## tetragonal sodium borohydride (P4_2/nmc), Al_B, 1 in 8
PBEsol results
substitutional energy: 1.7 eV

## Ca2IrAgC (P4/mmm), Pb substituting for Ag, 1 in 6
PET-OMat-S (machine-learned potential) results
substitutional energy: -0.3 eV

## ordered TiVGe0.5Si0.5 (P4mm), W_V, 1 in 8
HSE06 results
remark: doubtful: it includes the strain energy of another functional's geometry
substitutional energy: 0.6 eV

## D03-ordered triiron aluminide, Mo_Al, 1 in 8
r2SCAN results
remark: doubtful
substitutional energy: 1.0 eV

## BaFeNiP2 (barium iron nickel phosphide) (Imm2), Cs_Ba, 1 in 6
PBEsol results
substitutional energy: 1.8 eV

## silver aluminum sulfide (P3m1), Nb_Ag, 1 in 9
BEEF-vdW results
remark: doubtful: it includes the strain energy of another functional's geometry
substitutional energy: 1.8 eV

## ThTa2O7 (thorium tantalum oxide) (C2/m), F_O (site 1 of 7), 1 in 28
PBEsol results
substitutional energy: 0.8 eV

## barium disilicide (Pnma), Be_Si (site 3 of 3), 1 in 16
PBEsol results
substitutional energy: 1.9 eV

## intermetallic La2Zn3Al6 (P31m), Hf_La, 1 in 6
r2SCAN+SOC results
remark: doubtful: it includes the strain energy of another functional's geometry
substitutional energy: 2.0 eV

## Pd7GaAs2 (palladium gallium arsenide) (I4/mmm), Si_Ga, 1 in 5
r2SCAN+rVV10 results
substitutional energy: 0.4 eV

## Mg5ZnGa2 (P63/mmc), Cu substituting for Zn, 1 in 6
MACE-MPA-0 (machine-learned potential) results
substitutional energy: -0.3 eV

## BiRhF6 (bismuth rhodium fluoride) (R-3), Hf_Bi, 1 in 4
LDA results
remark: doubtful: it includes the strain energy of another functional's geometry
substitutional energy: -5.5 eV